Calculated properties

| formula | space group | system | functional | remark | result |
|---|---|---|---|---|---|
| H interstitial in amorphous In-Sn-Zn-O (In:Sn:Zn = 4:1:1) | - | avg. over sites | HSE06 (relaxed in HSE06) | a learned potential made the glass; not checked against measurements; the RPA puts such levels lower in energy | transition level below conduction band (+1/-1, counting only the hydride at -1) -1.33 eV |
| outward diffusion of O at the TiN(100) surface | - | surface coverage of 5.6 O atoms per nm², 4 per supercell, most weakly adsorbed atom going from its most favorable site no deeper than 2.15 Å to its most favorable surface site, the rest left on the surface | rev-vdW-DF2 | not checked against measurements; a host atom moved far off its site; a lower route may have been missed | overall barrier (without zero-point energy) 0.30 eV; zero-point correction to the barrier 0 eV; rate prefactor (300 °C) 4.9e+12 s⁻¹ |
| amorphous In-Zn-O with In:Zn = 2:1 | - | In atom (bonded to 5 O and 1 H; to 6 O without the defect; 1.97 Å from the defect) at interstitial H (charge -1; as H on metal; nearest metals In at 1.9 Å, In at 2.0 Å, In at 2.2 Å, In at 3.0 Å and Zn at 3.3 Å) | LAK on r2SCAN geometries | such values missed their lab check, which had only other elements; a learned potential made the glass; usually not the lowest form at this charge; includes a lasting rearrangement of the glass | quadrupole coupling C_Q of ¹¹⁵In -100 MHz |
| Si2H6 adsorbed on Si-terminated MnP-type RhSi(011) (axes b < a < c) precovered with 4.4 PF3 per nm² | - | lateral cell area: 1.58 nm² | r2SCAN+rVV10//rev-vdW-DF2 | the same calculation in rev-vdW-DF2 missed its lab check on clean surfaces; an adsorbed state may be short-lived | adsorption energy (negative if bound) -0.35 eV |
| protonolysis reaction Ti(CH3O)Cl3(g) + CH3OH(g) → Ti(CH3O)2Cl2(g) + HCl(g) | - | - | PW6B95-D3(BJ)//ωB97X-D3(BJ) | the same calculation in ωB97M-V missed its lab check on transition metals' reaction enthalpies | reaction enthalpy at 298 K 2.4 kJ/mol |
| reactant complex of the gas-phase oxidative addition Ir(Me-amd)(CO)2 + CH3OH → IrH(Me-amd)(CH3O)(CO)2 | - | singlet; Me-amd: N,N'-dimethylacetamidinate | ωB97X-D3(BJ) | - | O-H distance (bond that the reaction breaks) 0.97 Å; O-H Mayer bond order (bond that the reaction breaks) 0.90; Ir-O distance (bond that the reaction forms) 3.37 Å; Ir-O Mayer bond order (bond that the reaction forms) 0.00; Ir-H distance (bond that the reaction forms) 2.45 Å; Ir-H Mayer bond order (bond that the reaction forms) 0.11 |
| wurtzite AlN alloyed with Y at 16.7% of cation sites, where Y-containing and Y-free basal cation planes alternate | - | zero stress, Al40Y8N48 supercell, homogeneous polarization switching via the layered hexagonal phase | GGA-PBEsol | the same calculation in r2SCAN+rVV10 missed its lab check; real films switch at far lower fields | intrinsic coercive field from the path's steepest slope (forward) 25.4 MV/cm; intrinsic coercive field from the path's steepest slope (backward) 25.5 MV/cm |
| amorphous Ga-Zn oxide (Ga:Zn = 1:5) | - | Zn atom (bonded to 4 O at 1.92 to 1.98 Å), defect-free, quenched sample 4 | r2SCAN with semicore states | such values missed their lab check; a learned potential made the glass | quadrupole coupling C_Q of ⁶⁷Zn -9.2 MHz |
| WS2 | P63/mmc | 2H, (0001)[2-1-10] shear, all other stress components relaxed | rev-vdW-DF2 | - | true shear stress (at 8.8% shear strain) 0.65 GPa; true shear stress (at 10.5% shear strain) 0.55 GPa |
| Ge(111) whose top-layer Ge atoms each carry one Br | - | etch step (*Ge)3GeBr + H2O(g) → (*Ge)2GeBr(OH) + *GeH (H2O breaking the Ge-Ge back bond), A = 1.25 nm² per surface cell | r2SCAN+rVV10 | not checked against measurements | adsorption energy before reaction (negative if bound) -0.17 eV; reaction energy (from the separated reactants to the product) 1.31 eV |
| monoclinic HfO2 | P21/c | C on O's site next to Sc on Hf's site, charge +3, on the O site with 3 Hf at 2.04 to 2.14 Å, atom: Sc with 6 O at 2.00 to 2.31 Å and 1 C at 2.39 Å, part of the defect | r²SCAN | - | Bader charge of Sc (ground state) 2.05 e |
| amorphous In-Ga oxide (In:Ga = 2:1) | - | O atom (bonded to 3 In and 1 Ga; 3.33 Å from the defect) at interstitial H (charge -1; as H on metal; nearest metals Ga at 1.7 Å, In at 1.9 Å, Ga at 3.0 Å, In at 3.2 Å and In at 3.4 Å) | HSE06 on r2SCAN geometries | such values missed their lab check; a learned potential made the glass; the structure isn't a minimum in HSE06; usually not the lowest form at this charge | quadrupole coupling C_Q of ¹⁷O -2.09 MHz |